Task: estimate the r2SCAN+SOC result for Sc4PtCu2Ga (R-3m) (remark: doubtful: it includes the strain energy of another functional's geometry).
Answer: ΔH$_{f}$ -0.7 eV atom⁻¹

Q: What does HSEsol give for the (101) surface of Ta2VMo3 (P4/mmm) (11.9 Å film)?
A: The D(E) averaged from about 0.2 eV below to about 0.2 eV above E$_{F}$ is 0.701 states/eV per atom.

Task: estimate the rVV10 result for a neutral germanium-on-nickel antisite (site 2 of 3) in Y$_{2}$Ni$_{4}$SnGe$_{3}$ (P$\bar{4}$m2) (30 atoms per supercell).
Answer: D(E) averaged from about 0.4 eV below to about 0.4 eV above E$_{F}$ 0.487 states/eV per atom

Task: estimate the r2SCAN result for the ZrAu$_{3}$ (100) surface (Pmmn) (12.0 Å thick film).
Answer: surface formation energy 1.4 J m-2

Task: estimate the HSE06 result for 211 MAX phase Ta$_{2}$AlC.
Answer: D(E) averaged from about 0.4 eV below to about 0.4 eV above E$_{F}$ 0.250 states/eV per atom

Task: estimate the optB88-vdW result for the LaPdGa$_{2}$Si (010) surface (Imm2) (12.6 Å thick film) (remark: doubtful: it includes the strain energy of another functional's geometry).
Answer: surface formation energy 1.1 J m-2

Task: estimate the r2SCAN+D3(BJ) result for a neutral interstitial hydrogen atom in Y$_{2}$GeCl$_{2}$ (R$\bar{3}$m) (relative to the pure elements, supercell of 35 atoms).
Answer: defect formation enthalpy ΔH$_{f}$ 0.4 eV

Q: What does HSE06 give for substitutional silver on the cadmium site in Pb$_{4}$CdS$_{5}$ (I4) (1 in every 4 substituted)?
A: The theoretical maximum bandgap in the neighbourhood of the Fermi energy is 1.254 eV and the theoretical HOMO-LUMO gap is 0.000 eV.

Q: What does r2SCAN give for the Ti$_{2}$Ru$_{3}$Ga (10$\bar{1}$0) surface (P$\bar{3}$m1) (11.1 Å thick film)?
A: The surface formation energy is 2.7 J m-2.

Q: What does HSE06 give for the CsHSe (11$\bar{2}$0) surface (R3m) (8.4 Å thick film)?
A: The electron affinity χ is 1.4 eV.

Task: estimate the PBEsol result for Ba$_{4}$BiI$_{5}$ (Immm).
Answer: mean atomic volume 47 Å³ per atom

Task: estimate the HSE06 result for the CsNaPo (100) surface (P4/nmm) (8.0 Å thick film).
Answer: surface formation energy 0.3 J m-2